With r²SCAN, with independent particles, we obtain for rutile titanium dioxide (gap: own, wavelength: 633, pitch: 285, height: 316) a film's refractive index n at 633 nm of 2.87 and a film's extinction coefficient k at 633 nm of 0.00.